{"compound": "AgPuSe2", "space_group": "P-421m", "method": "r2SCAN+rVV10", "in-plane (ab) electron effective mass [m0]": 3.6, "electron effective mass along [001] [m0]": 5.7}
{"compound": "tetragonal La₃CrN₅", "space_group": "I4/mcm", "method": "r2SCAN", "in-plane (ab) electron effective mass [m0]": 0.80, "electron effective mass along [001] [m0]": 2.8}